First-principles data

- SnSi3 (space group P21/m), on the lattice of GeSi3: PBE (remark: doubtful) average DOS within approximately ±0.4 eV of the Fermi level 0.130 states/eV per atom
- AlB₂P₂Sb (space group P3m1, no. 156), P = 5 GPa: PET-OMat-S+D3(BJ) (machine-learned potential) (remark: without LO-TO splitting) highest-frequency Γ mode without LO–TO splitting 763 cm^-1
- Co₂Ir (space group P3m1, no. 156), (0001) plane strained biaxially by -2%: PBE volume 12.1 A^3/atom
- Ge3Si7 (space group Imm2), +1.6% biaxial strain in the (001) plane: PBEsol unit-cell edge length a 3.951 angstrom, b-axis length 3.953 angstrom, cell length c 27.11 angstrom, D_calc 3.252 g/cc, nearest-neighbor distance averaged over all atoms 2.385 angstrom, d_min(Si–first shell) 2.373 angstrom